Computed values

Task: estimate the r2SCAN result for Cu4BeZnGe2Se6Te2 (space group Pm) (+0.8% biaxial strain in the (001) plane).
Answer: computed electronic band gap 0.0 eV

Q: What does HSE06+D3 give for CS$_{2}$ (space group P4$_{2}$/mnm)?
A: The computed electronic band gap is 4.1 eV.

Q: What does PBEsol+D3 give for SiNH6F (space group R3m) (remark: doubtful)?
A: The hole eff. mass (directional harmonic avg.) is 6.042 m_0.

Task: estimate the PET-OMat-S (machine-learned potential) result for La2WO6 (space group C2/m).
Answer: bulk modulus 109 GPa

Task: estimate the r2SCAN+D3(BJ) result for C$_{12}$H$_{14}$N$_{4}$O$_{6}$Zn (space group P$\bar{1}$) (at 1 GPa) (remark: without LO-TO splitting).
Answer: maximum zone-center phonon frequency (no LO-TO splitting) 3426 cm-1

Task: estimate the PBEsol result for Ge$_{5}$S$_{2}$Se$_{2}$Te (space group C2/m).
Answer: formation energy from the elements -0.2 eV/atom

Q: What does r2SCAN give for Ba$_{2}$AlGaSn$_{2}$H$_{2}$ (space group P3m1) (+2.25% uniaxial strain along [0001])?
A: The effective mass of electrons is 0.07 m_0.

Q: What does MS2 give for Ca2Ir3As4 (space group P4mm) (-0.75% uniaxial strain along [001]) (remark: doubtful)?
A: The electronic density of states near the Fermi level (within about 0.2 eV) is 0.384 states/eV per atom.

Task: estimate the PBEsol result for BaSrNH (space group Cm) (+2% biaxial strain in the (010) plane).
Answer: E$_{strained}$ − E$_{unstrained}$ 3.462 meV/atom and direction-averaged in-plane stress σ$_{ip}$ (positive for tension) 1.431 GPa

Q: What does HSE06 give for Fe$_{6}$InGe (space group P4/mmm) (remark: doubtful: it relaxed to a cell whose proportions differ from the given one's by over 8%)?
A: The volume is 14 Å³ per atom.

Q: What does vdW-DF3-opt1 give for MoCu (space group Pm-3m)?
A: The volume is 13 Å³ per atom.

Task: estimate the SCAN+rVV10 result for V$_{2}$Sn$_{3}$S$_{6}$Se$_{4}$ (space group P3m1).
Answer: total magnetic moment per atom 0.1 μB/atom